Calculated properties

r²SCAN+rVV10 run on Ag2TeSe2 (C2/m) finished: resistivity times mean free path along worst axis = 71.5 ×10⁻¹⁶ Ω m²
r2SCAN run on Ca₆N₃HBr₂ (P3̄m1, no. 164) finished: distance to the next valence band = 0.00 eV
r2SCAN run on Na₁.₅Li₁.₅InF₆ garnet finished: elastic constant (C11) = 75.7 GPa, elastic constant (C12) = 28.1 GPa, elastic constant (C44) = 19.0 GPa
r²SCAN+rVV10 shifted to the HSE06 gap run on RbNp₂Br₇ (Cmmm, no. 65) finished: refractive index at long wavelengths = 1.83, electronic permittivity = 3.37, refractive index at 589 nm = 1.88, birefringence at long wavelengths = 0.004, birefringence at 589 nm = 0.010, Abbe number = 26